Simulation summary

1. Mo(110), with half a layer of O in threefold hollows (2×1), surface Mo atom (bonded to 2 O and 10 Mo, and to O of the adsorbate; 1.1 Å below the adsorbate-free surface's top heavy atom) beside intact adsorbed MoOCl4, coverage 0.89 per nm²: PBEsol ΔSCF on r2SCAN+rVV10 geometries (remark: its lab check passed, but had no case like this; partly dissociated, with a bond stretched by over 18%; at best metastable, as a reacted form is lower) Mo 3d5/2 core-level binding energy (CLBE, Fermi-level reference, aligned to one measured peak) 228.38 eV, Mo 3d5/2 BE shift from the substrate signal 0.49 eV